Calculated properties

Task: estimate the DFT (PBEsol) result for LaRu2As2 (I4/mmm).
Answer: volume per atom 18.3 Å3/atom

Q: What does DFT-LDA give for tetragonal strontium hafnium oxide (No. 140) (+4.5% equibiaxial strain in (100))?
A: The mean electronic dielectric constant ε∞ is 4.416 and the static refractive index n(0) averaged over directions is 2.101.